DFT results

Neutral interstitial La (Laᵢ) in Ga₂Rh₄La₃ (C2/m, monoclinic) (27 atoms per supercell, pure elements as reference) was studied in r2SCAN meta-GGA, where its defect formation energy equals 1.90 eV.
A neutral La vacancy in La2PdNi3As4 (P-4m2) (30-atom cell, from the pure elements) was studied in r2SCAN meta-GGA, where its defect formation energy equals 4.81 eV.
Neutral interstitial Cd (Cdᵢ) in Cd₂SeTe (Cm, monoclinic) (32 atoms per supercell, pure elements as reference) was studied in DFT-LDA (remark: doubtful: it includes the strain energy of another functional's geometry), where its defect formation energy equals 1.30 eV.
A neutral missing Ga atom (v(Ga)) (5-fold site) in Ga₃ZnRh₄La₂ (P4̄m2, tetragonal) (30 atoms per supercell, pure elements as reference) was studied in SevenNet-l3i5 (machine-learned potential), where its defect formation energy equals 2.00 eV.
Within PET-OMat-S (machine-learned potential), neutral interstitial Ni (Niᵢ) in AgNi₄La₂P₃ (P4̄m2, tetragonal) (30 atoms per supercell, pure elements as reference) is found to have a defect formation energy of 0.95 eV.
A neutral missing W atom (v(W)) in WNbSi₂C₄ (P3m1, trigonal) (32 atoms per supercell, pure elements as reference) was studied in AM05 (remark: doubtful: it includes the strain energy of another functional's geometry), where its defect formation energy equals 2.49 eV.
Within r2SCAN meta-GGA, a neutral Al vacancy (next to 8 Al, 2 Nb and 2 V) in NbVAl6 (P4/mmm) (32-atom cell, from the pure elements) is found to have a defect formation energy of 2.87 eV.
Within OFR2, a neutral missing Sr atom (v(Sr)) in Rh₄LaSr₂Sb₃ (P4̄m2, tetragonal) (30 atoms per supercell, pure elements as reference) (remark: doubtful: it includes the strain energy of another functional's geometry) is found to have a defect formation energy of 2.85 eV.
A neutral Ge-on-Se antisite defect (Ge(Se)) (site 1 of 4) in LaKGeSe₄ (P2₁, monoclinic) (28 atoms per supercell, pure elements as reference) was studied in DFT (PBEsol), where its defect formation energy equals 3.02 eV.
Within r2SCAN+D3(BJ), a neutral Ge-on-Pd antisite in YPdZnGe2 (I-4m2) (25-atom cell, from the pure elements) (remark: doubtful: it includes the strain energy of another functional's geometry) is found to have a defect formation energy of 3.10 eV.
Within optB88-vdW, a neutral missing O atom (v(O)) (site 1 of 6) in TiHf₃Sr₄O₁₂ (P1̄, triclinic) (40 atoms per supercell, pure elements as reference) (remark: doubtful: it includes the strain energy of another functional's geometry) is found to have a defect formation energy of 7.15 eV.
Within r2SCAN meta-GGA, a neutral missing Hf atom (v(Hf)) in Zr₂Hf₆N (Fm3̄m, cubic) (36 atoms per supercell, pure elements as reference) (remark: doubtful) is found to have a defect formation energy of 2.70 eV.